- gaseous SiCl2(OtBu), name: (tert-butoxo)dichlorosilicon: G0W0@ωB97X-D3(BJ)//ωB97X-D3(BJ) (remark: not checked against measurements) binding energy of occupied level 1, counted from the highest, with levels of like energy grouped 8.7 eV, binding energy of occupied level 2, counted from the highest, with levels of like energy grouped 11.1 eV, binding energy of occupied level 3, counted from the highest, with levels of like energy grouped 11.2 eV, binding energy of occupied level 4, counted from the highest, with levels of like energy grouped 11.5 eV, binding energy of occupied level 5, counted from the highest, with levels of like energy grouped 11.8 eV, binding energy of occupied level 6, counted from the highest, with levels of like energy grouped 11.8 eV
- gaseous SnH(SiH3), name: hydrido(silyl)tin: G0W0@ωB97X-D3(BJ)//ωB97X-D3(BJ) binding energy of occupied level 1, counted from the highest, with levels of like energy grouped 8.4 eV
- gaseous SiCl2(SH), name: dichloro(sulfanyl)silicon: G0W0@ωB97X-D3(BJ)//ωB97X-D3(BJ) (remark: not checked against measurements) binding energy of occupied level 1, counted from the highest, with levels of like energy grouped 8.9 eV, binding energy of occupied level 2, counted from the highest, with levels of like energy grouped 10.6 eV, binding energy of occupied level 3, counted from the highest, with levels of like energy grouped 10.8 eV, binding energy of occupied level 4, counted from the highest, with levels of like energy grouped 12.1 eV, binding energy of occupied level 5, counted from the highest, with levels of like energy grouped 12.4 eV, binding energy of occupied level 6, counted from the highest, with levels of like energy grouped 13.1 eV
- gaseous Zn(CH2Ph)Cl, name: (benzyl)chlorozinc: G0W0@ωB97X-D3(BJ)//ωB97X-D3(BJ) binding energy of occupied level 1, counted from the highest, with levels of like energy grouped 8.5 eV
- gaseous RuF2, name: ruthenium difluoride: G0W0@ωB97X-D3(BJ)//ωB97X-D3(BJ) (remark: not checked against measurements) binding energy of occupied level 1, counted from the highest, with levels of like energy grouped 10.4 eV, binding energy of occupied level 2, counted from the highest, with levels of like energy grouped 10.5 eV, binding energy of occupied level 3, counted from the highest, with levels of like energy grouped 11.5 eV, binding energy of occupied level 4, counted from the highest, with levels of like energy grouped 12.5 eV, binding energy of occupied level 5, counted from the highest, with levels of like energy grouped 13.4 eV, binding energy of occupied level 6, counted from the highest, with levels of like energy grouped 13.7 eV
- gaseous TaCl2(NMe2), name: dichloro(dimethylamido)tantalum: G0W0@ωB97X-D3(BJ)//ωB97X-D3(BJ) (remark: not checked against measurements; a ground state's spin is unsure; spin-contaminated) binding energy of occupied level 1, counted from the highest, with levels of like energy grouped 6.5 eV, binding energy of occupied level 2, counted from the highest, with levels of like energy grouped 9.8 eV, binding energy of occupied level 3, counted from the highest, with levels of like energy grouped 11.9 eV, binding energy of occupied level 4, counted from the highest, with levels of like energy grouped 12.0 eV, binding energy of occupied level 5, counted from the highest, with levels of like energy grouped 12.2 eV, binding energy of occupied level 6, counted from the highest, with levels of like energy grouped 12.9 eV
- gaseous AsOBr2, name: dibromooxoarsenic: G0W0@ωB97X-D3(BJ)//ωB97X-D3(BJ) (remark: not checked against measurements) binding energy of occupied level 1, counted from the highest, with levels of like energy grouped 10.2 eV, binding energy of occupied level 2, counted from the highest, with levels of like energy grouped 11.1 eV, binding energy of occupied level 3, counted from the highest, with levels of like energy grouped 11.2 eV, binding energy of occupied level 4, counted from the highest, with levels of like energy grouped 11.2 eV, binding energy of occupied level 5, counted from the highest, with levels of like energy grouped 11.5 eV, binding energy of occupied level 6, counted from the highest, with levels of like energy grouped 11.7 eV
- gaseous AsO2, name: arsenic dioxide: G0W0@ωB97X-D3(BJ)//ωB97X-D3(BJ) (remark: not checked against measurements) binding energy of occupied level 1, counted from the highest, with levels of like energy grouped 11.5 eV, binding energy of occupied level 2, counted from the highest, with levels of like energy grouped 11.7 eV, binding energy of occupied level 3, counted from the highest, with levels of like energy grouped 12.1 eV, binding energy of occupied level 4, counted from the highest, with levels of like energy grouped 12.5 eV, binding energy of occupied level 5, counted from the highest, with levels of like energy grouped 13.9 eV, binding energy of occupied level 6, counted from the highest, with levels of like energy grouped 14.0 eV
- gaseous [CuCl]2, name: copper monochloride dimer: G0W0@ωB97X-D3(BJ)//ωB97X-D3(BJ) (remark: not checked against measurements) binding energy of occupied level 1, counted from the highest, with levels of like energy grouped 9.2 eV, binding energy of occupied level 2, counted from the highest, with levels of like energy grouped 9.2 eV, binding energy of occupied level 3, counted from the highest, with levels of like energy grouped 9.8 eV, binding energy of occupied level 4, counted from the highest, with levels of like energy grouped 10.2 eV, binding energy of occupied level 5, counted from the highest, with levels of like energy grouped 10.4 eV, binding energy of occupied level 6, counted from the highest, with levels of like energy grouped 10.4 eV
- gaseous Bi(SiH3)3, name: tris(silyl)bismuth: G0W0@ωB97X-D3(BJ)//ωB97X-D3(BJ) binding energy of occupied level 1, counted from the highest, with levels of like energy grouped 9.1 eV
- gaseous BMe3(AsH3), name: (arsine)trimethylboron: G0W0@ωB97X-D3(BJ)//ωB97X-D3(BJ) binding energy of occupied level 1, counted from the highest, with levels of like energy grouped 10.2 eV, binding energy of occupied level 2, counted from the highest, with levels of like energy grouped 11.1 eV, binding energy of occupied level 3, counted from the highest, with levels of like energy grouped 13.0 eV, binding energy of occupied level 4, counted from the highest, with levels of like energy grouped 13.2 eV, binding energy of occupied level 5, counted from the highest, with levels of like energy grouped 13.5 eV, binding energy of occupied level 6, counted from the highest, with levels of like energy grouped 14.5 eV
- gaseous AlMe2(OSiMe3), name: dimethyl(trimethylsiloxo)aluminium: G0W0@ωB97X-D3(BJ)//ωB97X-D3(BJ) binding energy of occupied level 1, counted from the highest, with levels of like energy grouped 10.0 eV